First-principles data

Formula, Theory, Valence band step from Na2Te to BeSiN2 [eV], Conduction band step from Na2Te to BeSiN2 [eV]
Pna21 BeSiN2(010) on Fm-3m Na2Te(110), r2SCAN+rVV10 with HSE06 band edges, -1.55, 2.23